Formula & Space group & Case & expt. & Method & Remark & Result \\
\hline
Pb₂SnTiO₆ & Pmm2, orthorhombic & strained +6.75% in shear between [100] and [001] & - & PBE & - & CBM effective mass 0.88 m₀ \\
Rb₄GaVF₁₂ & P3̄m1, trigonal & +3% axial strain in the [0001] direction & - & PBE & doubtful & orientationally averaged effective hole mass (harmonic average) 6.612 m₀ \\
TaVWN₃ & Amm2, orthorhombic & under 3 GPa & - & LAK & - & DOS within ~0.2 eV of E_F 0.416 states/eV per atom \\
Cu2NiAg & F-43m & at 10 GPa & - & PBE & - & a 5.830 angstrom; density 9.842 g/cm^3; average nearest-neighbor distance ⟨d_NN⟩ 2.525 angstrom; average of the 8 shortest interatomic distances from the Ag site 2.525 angstrom \\
FeCoNi & P2/m, monoclinic & -0.8% axial strain in the [001] direction & - & WC & - & computed bandgap energy 0.00 eV \\
galena (lead sulphide) & - & - & smallest direct gap = 0.41 eV (rocksalt, 300 K) & GW (G₀W₀@PBE) & - & computed min. direct gap 0.604 eV \\
Al₄PAs₂Sb & Pmm2, orthorhombic & using the Ga₄PAs₂Sb cell parameters & - & GFN1-xTB (tight binding) & - & frequency of the lowest Γ-point optical mode (negative values denote imaginary frequencies) 45.69 cm^-1 \\
ZrTi2NbSi8 & Pm & +2% uniaxial strain along [100] & - & r²SCAN & - & DOS within ~0.4 eV of E_F 0.335 states/eV per atom; energy difference ΔE with respect to the unstrained lattice 3.945 meV per atom; uniaxial stress (tension positive) 4.119 GPa \\
CuIn₂Al₃O₈ & Cm, monoclinic & biaxially strained by +1.6% in the (001) plane & - & PBE & - & maximum local spin moment 0.096 Bohr magnetons; energy difference ΔE with respect to the unstrained lattice 4.329 meV per atom; direction-averaged in-plane stress σ_ip (positive for tension) 3.791 GPa \\
GeSiN₂O & Cm, monoclinic & - & - & LDA & - & computed min. direct gap 3.513 eV \\
InGaS₂ & P6̄m2, hexagonal & using the InGaSe₂ cell parameters & - & LDA & - & computed bandgap energy 0.43 eV \\
HfZrO₃Te & - & ultrathin sheet & - & HSE06@PBE & - & computed min. direct gap 1.817 eV \\